Simulation summary

r²SCAN predicts that Ga2MoO6 [#136] has a volume of 10 Å3/atom.

HSE06 + spin-orbit coupling gives BaPt2P3 [P21/c] a S (undoped, third-best conducting axis, 300 K) of -101 μV/K, a S (undoped, third-best conducting axis, 600 K) of -219 μV/K and a S (undoped, third-best conducting axis, 900 K) of -201 μV/K.

r²SCAN+rVV10 predicts that CsAuTe [Pmma] has an average frequency weighted by the Cs partial VDOS of 53 1/cm, an average frequency weighted by the Au partial VDOS of 71 1/cm and an average frequency weighted by the Te partial VDOS of 100 1/cm.

r²SCAN gives NdAlGe2O7 [#14] a u_rms(Nd) along a at 298 K of 0.067 Å, a Nd rms displacement from equilibrium along b, ⟨u_b²⟩^(1/2), at 298 K of 0.057 Å, a root-mean-square displacement of neodymium along the c axis at 298 K of 0.065 Å, a u_rms(Al) along a at 298 K of 0.065 Å, an Al rms displacement from equilibrium along b, ⟨u_b²⟩^(1/2), at 298 K of 0.071 Å and a root-mean-square displacement of aluminum along the c axis at 298 K of 0.060 Å.

r²SCAN + spin-orbit coupling gives electrons in SrCuBi [P63/mmc] (remark: The undoped crystal's own electrons and holes change the coefficient by 10 μV/K or more up to 10²⁰ per cm³ at 300 K, up to 10²¹ at 600 K and up to 10²¹ at 900 K, and the second set's often at heavier doping and lower temperature too. Those values hang on the overlap, and on giving electrons and holes the same relaxation time. r2SCAN can close a real gap) a peak relaxation-time-normalized power factor at 300 K with S at least 100 μV K⁻¹ in absolute value of 18 ×10¹⁰ W/(m K² s).

r²SCAN predicts that AgBSe2 [#122] has a B–Se nearest-neighbor distance of 2.09 Å and an Ag–Se nearest-neighbor distance of 2.66 Å.

r²SCAN + spin-orbit coupling predicts that electrons in Sr3ScRhO6 [R-3c] (remark: The electrons are so heavy that they may hop rather than move in bands, which the calculation assumes) has a (S²σ/τ)_max at T = 300 K of 14 ×10¹⁰ W/(m K² s), a (S²σ/τ)_max at T = 600 K of 18 ×10¹⁰ W/(m K² s) and a (S²σ/τ)_max at T = 900 K of 17 ×10¹⁰ W/(m K² s).

HSE06 + spin-orbit coupling gives KBa4Sb3O [#140] an intrinsic Seebeck coefficient at 900 K with DOS scattering of -786 μV/K.

r²SCAN+U gives Fr2LiCeBr6 [#225] a vibrational Helmholtz free energy at 50 K of 13 meV per atom, a vibrational Helmholtz free energy at 100 K of 1 meV per atom, a vibrational Helmholtz free energy at 200 K of -37 meV per atom, a vibrational Helmholtz free energy at 298 K of -86 meV per atom, a vibrational Helmholtz free energy at 600 K of -283 meV per atom and a vibrational Helmholtz free energy at 1000 K of -604 meV per atom.

r²SCAN predicts that Cs2Cu3ZrF12 [#166] has a wavenumber shift per unit pressure of the highest-lying mode of 7.3 cm-1/GPa, a −d ln ω_max/d ln V of 0.49, a min. Grüneisen γ (modes ≥ 50 cm-1) of -0.7 and a bulk modulus B of 38 GPa.

r²SCAN+rVV10 gives TeS2O8 [#12] a volume of 13 Å3/atom.

r²SCAN gives L12 trinickel silicide an electron-phonon resistivity at 300 K of 36 micro-ohm cm. As measured, it has a resistivity of 93 μΩ cm (293 K).

HSE06 + spin-orbit coupling gives hole transport in Sr2BiVO6 [#36] a thermoelectric power at 600 K and a carrier density of 1e+18 cm⁻³ of 748 μV/K, a thermoelectric power at 600 K and a carrier density of 1e+19 cm⁻³ of 550 μV/K, a thermoelectric power at 600 K and a carrier density of 1e+20 cm⁻³ of 350 μV/K and a thermoelectric power at 600 K and a carrier density of 1e+21 cm⁻³ of 146 μV/K.

r²SCAN predicts that CuMnZrS4 [#74] has an averaged Cu self-IFC of 72 N/m, an averaged Mn self-IFC of 104 N/m, an averaged Zr self-IFC of 134 N/m and an averaged S self-IFC of 119 N/m.

r²SCAN + spin-orbit coupling gives hole transport in hafnium indium carbide MAX phase (remark: The undoped crystal's own electrons and holes change the coefficient by 10 μV/K or more up to 10²¹ per cm³ at 300 K, up to 10²¹ at 600 K and up to 10²¹ at 900 K, and the second set's often at heavier doping and lower temperature too. Those values hang on the overlap, and on giving electrons and holes the same relaxation time. r2SCAN can close a real gap) a thermoelectric power at 600 K and a carrier density of 1e+18 cm⁻³ of 4 μV/K, a thermoelectric power at 600 K and a carrier density of 1e+19 cm⁻³ of 4 μV/K, a thermoelectric power at 600 K and a carrier density of 1e+20 cm⁻³ of 4 μV/K and a thermoelectric power at 600 K and a carrier density of 1e+21 cm⁻³ of 5 μV/K.

r²SCAN predicts that Sr2LaCu2GaO7 [#46] (temp. 600 K) has an a-axis lattice thermal conductivity of a single 100 nm grain of 1.3 W/(m·K), an intragrain lattice thermal conductivity along b for a grain size of 100 nm of 1.6 W/(m·K) and a lattice thermal conductivity κL of an individual 100 nm crystallite along the c axis of 2.0 W/(m·K).

r²SCAN gives La3BiO4Se3 [#38] (remark: signs depend on the cell's orientation) an electronic term of the EO tensor element r42 of -1.25 pm/V, an electronic term of the EO tensor element r13 of -1.54 pm/V, an electronic term of the EO tensor element r51 of -3.09 pm/V, an electronic term of the EO tensor element r23 of -1.14 pm/V and an electronic term of the EO tensor element r33 of -1.01 pm/V.

r²SCAN+rVV10 predicts that rock-salt strontium monoselenide [#225] (temp. 300 K) has a median mean free path of heat-carrying phonons of 46 nm, a median velocity of the phonons responsible for heat conduction of 2.2 km/s and a median τ of heat-carrying phonons of 16 ps.

r²SCAN predicts that Cu8O7 [I-4m2] has a ⟨ωph⟩ of 312 1/cm, a Debye temperature from the mean lattice vibrational frequency of 598 K, a largest phonon band gap of 44 1/cm, a ZPE of 58.0 meV per atom and a mass-specific isochoric heat capacity at 298 K of 0.485 J/g·K.

r²SCAN gives Cu2GaBS4 [#82] (temp. 300 K) a percentage ratio of third-order to harmonic forces under classical thermal sampling of 17, a percentage share of four-phonon interactions in the scattering of heat-conducting phonons of 9 and a Wigner coherence term as a percentage of total κL of 2.

r²SCAN+rVV10 gives CrPSeS3 [#12] a vibrational Helmholtz free energy at 50 K of 48 meV per atom, a vibrational Helmholtz free energy at 100 K of 45 meV per atom, a vibrational Helmholtz free energy at 200 K of 32 meV per atom, a vibrational Helmholtz free energy at 298 K of 9 meV per atom, a vibrational Helmholtz free energy at 600 K of -100 meV per atom and a vibrational Helmholtz free energy at 1000 K of -302 meV per atom.

r²SCAN gives HfZrO4 [P-1] (at 300 K) a percentage ratio of third-order to harmonic forces under classical thermal sampling of 12, a percentage share of four-phonon interactions in the scattering of heat-conducting phonons of 3 and a Wigner coherence term as a percentage of total κL of 4.

r²SCAN predicts that MgNiGe [#62] has an EPC constant λ of 0.35, a share of the total EPC constant due to the three lowest-frequency phonon branches of 29 %, a superconducting transition temperature of 0.00 K, a Tc (anisotropic) of 0.10 K, an electronic specific heat coefficient γ including electron-phonon enhancement of 3.6 mJ/(K² mol of formula units) and a spin-summed density of states at the Fermi energy of 0.38 per eV per atom.

r²SCAN predicts that Li3Sr2C6O6N6F [#176] has a vibrational Helmholtz free energy at 50 K of 115 meV per atom, a vibrational Helmholtz free energy at 100 K of 114 meV per atom, a vibrational Helmholtz free energy at 200 K of 107 meV per atom, a vibrational Helmholtz free energy at 298 K of 95 meV per atom, a vibrational Helmholtz free energy at 600 K of 29 meV per atom and a vibrational Helmholtz free energy at 1000 K of -105 meV per atom.